First-principles data

At the rev-vdW-DF2 level, the loss of one H atom from adsorbed CH3N(CH3)CH2CN(CH)CH3 to the Al/Co-terminated CoAl(110) surface, leaving CH3N(CH2)CH2CN(CH)CH3* and H* (remark: not checked against measurements) shows a reaction energy E_rxn, non-interacting separate adsorbates of -0.40 eV. According to r2SCAN ΔSCF on HSE06 geometries, a C atom (bonded to 1 C at 1.66 Å and 3 Si at 1.92 to 1.93 Å; bonded to the added C; 5.8 Å into the 4H-SiC from the interface at the C face (000-1) of 4H-SiC) at C on Si's site (charge 0; 6.4 Å into the 4H-SiC from the interface at the C face (000-1) of 4H-SiC) in a stack of SiO2 on polar 4H-SiC surfaces (remark: atoms' shifts narrowly missed their lab check; one small model of the interface) has a C 1s CLS vs. the mean BE inside defect-free 4H-SiC of 0.62 eV. At the r²SCAN level, Rb2SbBr6 [Fm-3m, #225] (r2SCAN structure) (remark: without dispersion, so weakly bound layers or chains may lie too far apart) shows a ballistic conductance per unit area across the (001) plane of 0.102 ×10¹⁵ S/m², a ballistic conductance per unit area across the (110) plane of 0.117 ×10¹⁵ S/m² and a ballistic conductance per unit area across the (111) plane of 0.123 ×10¹⁵ S/m². At the RPBE on r2SCAN geometries level, Ru_i diffusion in Ti5Si3 [P63/mcm, #193] (remark: not checked against measurements) shows a migration energy along [001] of 0.38 eV, an E_m (3D) of 2.92 eV and an E_sol of Ru at the highest saddle point (μ_Ru = E_bulk) of 1.48 eV. According to r²SCAN, Cl on O's site in amorphous In-Ga-Zn oxide (In:Ga:Zn = 3:2:1) (Fermi level at the conduction band minimum, against ½Cl2 and ½O2) (remark: a learned potential made the glass; not checked against measurements; some of its traps are shallow in r2SCAN, and may ionise in a larger cell) has a site-to-site variation (standard deviation) of ΔH_f for the defect with charge -1 of 0.81 eV. At the r²SCAN level, an O atom (bonded to 4 In at 2.16 to 2.40 Å) in a-InGaZnO4 (cooling rate 3 K/ps) (defect-free, quenched sample 3) (remark: such values missed their lab check; a learned potential made the glass) shows a ¹⁷O quadrupole coupling C_Q (eQV_zz/h) of 1.31 MHz and an EFG asymmetry parameter η of 0.40. At the PBEsol level, Ti-site Al (Al_Ti) in TiSi [Pnma, #62] (remark: not checked against measurements) shows a formation energy relative to the most stable Al site in the extreme Ti-rich limit, where a native defect has zero formation energy of 4.55 eV, a formation energy relative to the most stable Al site in the extreme Si-rich limit, where a native defect has zero formation energy of 0.00 eV and a formation energy above that of the most favorable Al site, for chemical potentials at the middle of their allowed range of 1.22 eV. According to HSE06, H in an interstitial position adjacent to H in an interstitial position (H_i–H_i) in MgO (in its lowest form at each charge) (remark: the pair may not be bound; not checked against measurements) has a lowest principal value of the elastic dipole tensor for q = -2, E_F = E_VBM (positive = expansive) of 20.8 eV, an intermediate principal component of the defect elastic dipole in charge state -2, Fermi energy at the valence-band maximum, positive for a defect that expands the host of 26.5 eV and an elastic dipole tensor, max. principal value (q = -2, E_F at VBM, > 0 for expansion) of 27.1 eV. At the r²SCAN level, a Zn atom (neighbours O at 1.97, 2.00 and 2.00 Å; H at 1.76 Å; nearest metal In at 3.08 Å; 1.76 Å from the defect) at an O vacancy holding two H (charge +2; as one H on metal and a hydroxyl; the missing O was bonded to 1 In and 3 Zn; nearest metals In at 2.0 Å, Zn at 2.1 Å, Zn at 2.3 Å, Zn at 2.8 Å and Zn at 3.1 Å) in non-crystalline In–Ga–Zn oxide with [In]:[Ga]:[Zn] = 3:1:1 (remark: such values missed their lab check; a learned potential made the glass) shows an electric quadrupole interaction constant C_Q(⁶⁷Zn) of 20.0 MHz and an EFG asymmetry parameter η of 0.48. According to transition-state theory on optB88-vdW//r2SCAN+rVV10, tricarbonyl(trimethylenemethane)ruthenium adsorbed on a full inhibitor layer of acetic acid (bound by AcOH + OH* → C2H3O2* + H2O; 3.4 per nm²), less one molecule per cell, on amorphous SiO2 with 4.1 OH per nm² (1.45 nm² cell) (remark: not checked against measurements; one patch of a glass that a learned potential made; the slab has a lower form; with estimated vibrations) has an activation energy of non-dissociative desorption at 250 °C (Arrhenius) of 0.68 eV, a log10 of the molecular desorption rate constant in s⁻¹ at 150 °C of 9.5, a log10 of the molecular desorption rate constant in s⁻¹ at 250 °C of 11.0 and a log10 of the molecular desorption rate constant in s⁻¹ at 350 °C of 12.1. According to B3LYP-D4/C-PCM, the second transition state of Si-Ge bond rupture in the wet etching of SiGe by aqueous OH⁻ (cluster model SiH(OH)2-GeH3) (3 further explicit waters, etchant at 1 mol/L, associative path; at this point: Si-Ge breaks) has a d(Si–Ge) for the bond to the leaving group of 2.953 Å and a modulus of the imaginary frequency ω_i of 114 1/cm. At the PBEsol (partly with r2SCAN force constants) + T-matrix and Boltzmann transport level, Si-site Pt (Pt_Si) in beta-Si3N4 (charge -4, Pt relaxed off the site, no free-carrier scattering, averaged over directions) (remark: the same calculation in r2SCAN missed its lab check on dopants that give free carriers; the defect's scattering is probably a little low; this method makes the pure crystal's conductivity far too high) shows a phonon thermal conductivity at 300 K and a defect density of 1 × 10¹⁷ cm⁻³ of 162 W/(m K), a lattice component of the thermal conductivity at 300 K with 1 × 10¹⁸ defects per cm³ of 151 W/(m K), a k_L (300 K, defect conc. 1e19 cm⁻³) of 103 W/(m K) and a κ_L at 300 K with 1 × 10²⁰ defects/cm³ of 37.1 W/(m K). According to rev-vdW-DF2, a single Ta dopant replacing a host atom 2.4 Å under the Al(111) surface (remark: this method missed its lab check on pure metals) has a Ta_Al defect formation energy with chemical potentials from solid Ta and solid Al of -0.47 eV and a solute segregation energy (zero at the corresponding site 4.7 Å deep, negative where this site is more stable) of 0.35 eV. At the harmonic transition-state theory on optB88-vdW//rev-vdW-DF2 level, the bond scission of adsorbed CHOH that gives HCO* and H* on ruthenium (10-15) (remark: the same calculation in rev-vdW-DF2 missed its lab check on barriers) shows a lg(k_fwd/s⁻¹) at 200 °C of 7.6, a lg(k_fwd/s⁻¹) at 300 °C of 8.5, a lg(k_fwd/s⁻¹) at 400 °C of 9.1 and a base-10 logarithm of the per-site reverse rate constant in s⁻¹ at 300 °C and unit coverages of 1.0. According to r2SCAN+rVV10, Bi/1H-WSe2 monolayer with one upper-face Se monovacancy (one Bi atom, no substrate) (where it lands from below) has a Bader charge of Bi of 0.07 e, a Hirshfeld magnetic moment of Bi of 2.66 μ_B, a total spin moment M_tot of 3 μ_B and a nearest-neighbour Bi–Se distance of 3.69 Å. According to HSE06 ΔSCF on r2SCAN geometries, O-site N adjacent to In-site Al (N_O–Al_In) in bixbyite In2O3 [Ia-3, #206] (charge +1, on the In site with 6 O at 2.13 to 2.23 Å, atom: O with 1 N at 1.60 Å, 1 Al at 2.01 Å and 2 In at 2.38 to 2.40 Å, 1.6 Å from the defect) (remark: such values missed their lab check) has a ΔE_B(O 1s) relative to the perfect crystal of 1.55 eV. At the scalar-relativistic Hartree-Fock level, a pair of neutral Mo and Os atoms in vacuum (lowest electronic state found, relative to the separate atoms) (remark: not checked against measurements) shows an interatomic potential energy U(r) at r = 0.35 Å of 10675.0 eV, an interatomic potential energy U(r) at r = 0.4 Å of 7320.7 eV, an interatomic potential energy U(r) at r = 0.45 Å of 5106.6 eV, an interatomic potential energy U(r) at r = 0.5 Å of 3601.9 eV, an interatomic potential energy U(r) at r = 0.6 Å of 1928.5 eV and an interatomic potential energy U(r) at r = 0.7 Å of 1108.1 eV. At the PBE0-D3(BJ)//ωB97X-D3(BJ) level, the gas-phase dissociative ionization e⁻ + GeCl3(OSiMe3) → GeCl3 + OSiMe3⁺ (rearranged) + 2 e⁻ (remark: not checked against measurements) shows a thermochemical threshold E_th(0 K) of 10.27 eV. According to HSE06, Li in an interstitial position (Li_i) in BN [F-43m, #216] (in the lowest form on its migration path) (remark: not checked against measurements) has a ΔV_rel (q = +1, E_F = E_V) of 5.7 Å³ and a relaxation volume ΔV_rel of the +1 charge state, Fermi energy at the conduction band edge of 6.2 Å³. At the CCSD(T)//ωB97X-D3(BJ) level, gaseous GeClBr3 (name: tribromochlorogermane) (remark: not checked against measurements) shows an adiabatic ionization potential of 10.47 eV, a vertical first electron affinity of 1.06 eV, an AEA of 2.10 eV and a vertical photodetachment energy of the anion of 3.33 eV. At the PBEsol ΔSCF on r2SCAN+rVV10 geometries level, a surface Al atom (bonded to 3 O, and to F of the adsorbate; 0.4 Å above the adsorbate-free surface's top heavy atom) beside intact adsorbed SiF4 on bare α-Al2O3(0001) (coverage 0.73 per nm²) (remark: its lab check passed, but had no case like this; partly dissociated, with a bond stretched by over 18%; a bond of the surface opens) shows an Al 2p3/2 CLS relative to the substrate component of 0.85 eV. According to r²SCAN, HfO2 in the tetragonal P42/nmc phase with 6.25% silicon substitution on the cation sublattice (clamped to the polar phase's (111) plane at +1% biaxial strain, in its own lowest orientation, one quasi-random Hf30Si2O64 cell) (remark: not checked against measurements; the tetragonal cell is distorted, and is tetragonal only on average) has a tr(ε_∞)/3 of 4.59. At the ωB97M(2)//PBE0-D3(BJ) level, the gas-phase reaction TiCl3(StBu) → TiCl3 + StBu (remark: not checked against measurements) shows a bond dissociation enthalpy at 298 K of 277.0 kJ mol⁻¹. According to r2SCAN+rVV10, tetragonal (P42/nmc) HfO2 with Gd on 6.25% of the cation sites and F on 3.12% of the anion sites (stress-free, one quasi-random Hf30Gd2O62F2 cell) (remark: the tetragonal cell is distorted, and is tetragonal only on average) has an effective coordination number of F of 2.7 and an average bond length of F of 2.192 Å. At the ωB97M-V/SMD//B3LYP-D4 with no outer waters level, the aqueous conversion of [Ce(H2PO4)(H2O)7]²⁺ (square antiprismatic, doublet, ligand bound by 1 phosphoryl O, protonated at phosphoryl O ×2) to [Ce(H2PO4)(H2O)6]²⁺ (capped trigonal prismatic, doublet, ligand bound by 1 phosphoryl O, protonated at phosphoryl O ×2) (balanced by liquid water; ligand, in any protonation state: phosphate) (remark: not checked against measurements) shows a standard Gibbs energy change at 25 °C of 2.5 kJ mol⁻¹. According to LAK on r2SCAN geometries, an In atom (bonded to 6 O at 2.12 to 2.33 Å) in non-crystalline In–Ga–Zn oxide with [In]:[Ga]:[Zn] = 4:1:1 (defect-free, quenched sample 2) (remark: such values missed their lab check, which had only other elements; a learned potential made the glass) has a ¹¹⁵In NMR quadrupolar coupling parameter C_Q of 143 MHz. At the HSE06 on r2SCAN geometries level, 4H-SiC (P63mc) doped with antimony to 1.0×10²¹ cm⁻³ (2.08% of the silicon sites) (periodic array of neutral dopants, site beside 4 C (hexagonal), at the undoped r2SCAN lattice, site symmetry 3m, no spin-orbit coupling) (remark: this method missed its lab check; another form is close in energy, and other methods may prefer it) shows an optical effective mass for the same electron doping modeled by a rigid Fermi-level shift in the undoped host of 0.421 m_0 and a bare plasma frequency ω_p of the pristine host under rigid-band n-type doping to the same carrier density of 1.82 eV. According to transition-state theory on rev-vdW-DF2//r2SCAN+rVV10, the ligand transfer O* + NbF5 → O-NbF4* + F*, which hands F to a top Hf atom (originally bonded to 6 O) on bare monoclinic HfO2(-111) (1.31 nm² cell) (remark: not checked against measurements; a higher saddle may lie on the way) has a log10 of the unimolecular rate constant in s⁻¹ at 150 °C, adsorbed state to transition state of 7.1, a log10 of the unimolecular rate constant in s⁻¹ at 250 °C, adsorbed state to transition state of 8.1 and a log10 of the unimolecular rate constant in s⁻¹ at 350 °C, adsorbed state to transition state of 8.8. According to PBE0-D3(BJ)/SMD//B3LYP-D4, Si–N bond cleavage in Si(OH)3-NHCH3 (a cluster model of SiCN) by HF in aqueous solution (3 further explicit waters, etchant at 1 mol/L, associative path) (remark: this method missed its lab check; ωB97M-V's Si-N barriers are far below those from measured etch rates) has a largest free energy barrier at 25 °C measured from the reactants or any preceding minimum of 21.9 kJ mol⁻¹ and a log10(k_Eyring/s⁻¹) per bond at 25 °C with 1 mol/L etchant of 9.0. At the rev-vdW-DF2 level, an ordered monolayer of the carboxylic acid C13H26O2 (R-COOH → RCOO* + ½ H2, R = dodecyl) on bare Ag(111) (4.63 molecules per nm², 1 per cell) shows a number of gauche dihedrals in the tail chains of 0 per cell, an avg. no. of bonds to substrate of 3 per molecule and a mean d(O_mol–Ag_surf) of 2.34 Å. At the HSE06 level, wurtzite Al0.75Sc0.25N with 4.17% Zn on the cation sublattice and 4.17% O on the anion sublattice (stress-free, one quasi-random Al34Sc12Zn2N46O2 cell, single domain) (remark: not checked against measurements) shows a stiffness coefficient C11 of 322 GPa, a stiffness coefficient C12 of 143 GPa, a stiffness coefficient C13 of 128 GPa, a stiffness coefficient C33 of 245 GPa and a stiffness coefficient C44 of 103 GPa. According to ωB97M-V//PBE0-D3(BJ), the gas-phase reaction GaMe3(NHMe2) → GaMe3 + HNMe2 (remark: this method missed its lab check) has a bond dissociation enthalpy at 298 K of 84.5 kJ mol⁻¹, a reaction Gibbs energy, Δ_rG, at T = 298 K and p = 1 bar of 34 kJ mol⁻¹, a reaction Gibbs energy, Δ_rG, at T = 500 K and p = 1 bar of 1 kJ mol⁻¹ and a reaction Gibbs energy, Δ_rG, at T = 700 K and p = 1 bar of -31 kJ mol⁻¹.